Calculated properties

Calculations on Ag4InSn2Sb (space group #139) with DFT-r2SCAN yield an enthalpy of formation of 0.2 eV per atom. With DFT-PBEsol, we obtain for MnFe5Pd2 (space group Pmmm) (+2% biaxial strain in the (001) plane) a density of states within about 0.2 eV of the Fermi energy of 0.839 states/eV per atom, an electron spin polarization in an energy window around EF of -50.37 %, a maximum local spin moment of 3.374 μ_B, a strain energy Es of 3.292 meV/atom and a mean in-plane stress σ∥ (positive = tensile) of 2.004 GPa. With DFT-r2SCAN, we obtain for LaZnAl (space group #186) (shear strain of +1.12% between the [11-20] and [1-100] directions) (remark: doubtful: the average over energy may be far from the value at the Fermi level itself, and can even change the other way) a density of states within about 0.2 eV of the Fermi energy of 0.146 states/eV per atom. Calculations on InTe2 (space group #164) ((10-10) plane strained biaxially by +1%, remaining dimensions unchanged) with DFT-r2SCAN yield a density of states within about 0.2 eV of the Fermi energy of 0.594 states/eV per atom, a Fermi-surface average of vF of 7.021 10⁵ m/s, a strain energy Es of 1.933 meV/atom and a mean in-plane stress σ∥ (positive = tensile) of 0.962 GPa. With HSE03, we obtain for WAu3 (space group Pmmn) a density of states within about 0.4 eV of the Fermi energy of 0.827 states/eV per atom. With MACE-MPA-0 (machine-learned potential), we obtain for Ca2Mg2AgAu3Zn2 (space group #5) a mean atomic volume of 21 Å^3/atom. With DFT-HSE06, we obtain for SrPt2As (space group I-42d) an enthalpy of formation of -0.8 eV per atom. Calculations on SrMgO4 (space group #5) with TASK yield a median optical excitation energy of 11.83 eV.